Crystal, Case, Functional, Remark, Result
an adlayer of atomic O on Si-terminated IrSi(011) (axes b < a < c), 1.57 nm² cell, optB88-vdW//rev-vdW-DF2, not checked against measurements; the surface itself rearranges, "adsorbate formation energy averaged over the layer, 7.6 nm⁻², with the chemical potential set by O2(g) -2.64 eV; adsorbate formation energy averaged over the layer, 10.2 nm⁻², with the chemical potential set by O2(g) -2.57 eV"
"model native oxide of W: a-WO3, 4.1 OH nm⁻²", "reaction O-H* + Ru(EtCp)(NC4H4) → O-Ru(EtCp)* + pyrrole (Ru(EtCp)(NC4H4) = (ethylcyclopentadienyl)(pyrrolyl)ruthenium), in-plane cell area 1.46 nm², pressure of the gas 10 Pa", transition-state theory on optB88-vdW//r²SCAN+rVV10, r2SCAN+rVV10 missed its lab check on sticking probabilities; one patch of a glass that a learned potential made, "log₁₀ of the net reaction rate per surface site (s⁻¹) at 150 °C, side reactions ignored 4.2; log₁₀ of the net reaction rate per surface site (s⁻¹) at 250 °C, side reactions ignored 4.2; log₁₀ of the net reaction rate per surface site (s⁻¹) at 350 °C, side reactions ignored 4.1; log₁₀ of the net reaction rate per surface site (s⁻¹) at 450 °C, side reactions ignored 4.1"